We ran r²SCAN on Hf on the Al site paired with a H interstitial in sapphire (aluminum oxide) (charge -2) (remark: the vacancy's electrons may be shared out unevenly) and found that its net Bader charge of one oxygen atom located 2.8 Å from the centre of the defect is -1.58 e, its net Bader charge of one aluminum atom located 2.8 Å from the centre of the defect is 2.51 e, its O Bader charge (mean of 2 atoms, 3.0 Å from defect centre) is -1.67 e, its net Bader charge of one oxygen atom located 3.1 Å from the centre of the defect is -1.69 e, its net Bader charge of one aluminum atom located 3.2 Å from the centre of the defect is 2.51 e and its net Bader charge of one oxygen atom located 3.5 Å from the centre of the defect is -1.62 e.
We ran r2SCAN on HSE06 geometries on Pd on the Zn site in wurtzite zinc(II) oxide (charge +1, spin 3/2, about C3v symmetry, nucleus: O with 3 Zn at 2.01 Å and 1 Pd at 2.06 Å, 2.06 Å from the atom with the most spin) (remark: in a test radical the isotropic part was over 25% off the all-electron value) and found that its ¹⁷O A_iso is -28.6 MHz and its ¹⁷O anisotropic HFCC A_aniso (A∥ = A_iso + 2A_aniso) is -10.9 MHz.
We ran r2SCAN+rVV10 on the reaction N-AlMeCl* + NH2 → N-AlCl(NH2)* + Me (ligand's substitution by a radical; following N-H* + AlMe2Cl → N-AlMeCl* + CH4; the grafted Al is bonded to one N and one NH2 of the surface) on (10-10)-oriented AlN functionalized with a single NH2 at every surface Al site and a single H at every surface N site (0.93 nm² cell) (remark: not checked against measurements) and found that its E_act (adsorbed reactants → TS) is 0.86 eV, its TS energy relative to isolated reactants is 0.65 eV and its reverse barrier from the adsorbed products is 2.06 eV.
When polar o-HfO2 co-doped on the cation sublattice with Ca (6.25%) and Ta (12.5%) (stress-free, one quasi-random Hf26Ta4Ca2O64 cell, uniform polarization reversal with the polar and spacer layers swapping roles) is calculated with LDA (remark: not checked against measurements; the band's highest image may be no saddle), the ferroelectric switching barrier is 109.2 meV per formula unit.
We ran BEEF-vdW on rev-vdW-DF2 geometries on an ordered monolayer of the phosphonic acid C12H11O3P (R-PO(OH)2 → RPO3H* + ½ H2, R = biphenyl-4-yl) on clean Pt(111) single-crystal surface (4.28 molecules per nm², 2 per cell) (remark: not checked against measurements) and found that its energy of reaction per attached molecule starting from the unfunctionalised substrate and the gas (negative if downhill) is -0.70 eV and its surface work function prior to functionalisation is 5.92 eV.
When C on O's site next to Si on Hf's site in HfO2 [Pca21] (charge +1, at a 4-fold site of O, C1 symmetry, local vibrational mode: the highest of 4, an asymmetric O-C-Si stretch) is calculated with PBEsol at r2SCAN's lattice (remark: its lab check passed, but had no case like this), the vibrational frequency in the harmonic approximation is 993 cm-1.
When a shorted metal-insulator-metal capacitor with RuAl(110) electrodes and a wurtzite AlN(0001) dielectric (8 cation planes thick, CsCl-type RuAl strained to fit the film, abrupt single-domain model, polarized from bottom to top, with one N moved from the film's outermost layer into the electrode at the top interface, one per 83 Å², neutral cell) is calculated with PBEsol on r2SCAN+rVV10 geometries (remark: not checked against measurements; the electrode is strained by up to 6.2%; an electrode reconstructed), the reaction energy for nitrogen transfer from the film into the electrode is 2.49 eV.
We ran HSE06-D3(BJ)//r2SCAN+rVV10 on the reaction O-H* + Ga(NMe2)3 → O-Ga(NMe2)2* + HNMe2 (first ligand exchange) on hydroxylated β-Ga2O3(010) surface (5.8 terminal OH nm⁻², 5.8 bridging OH nm⁻²) (1.37 nm² cell) (remark: r2SCAN+rVV10 missed its lab check on barriers; a higher saddle may lie on the way; other bonds change too; the saddle covers only a later part of the step; the saddle covers only part of the step) and found that its reverse barrier from the adsorbed products is 0.18 eV.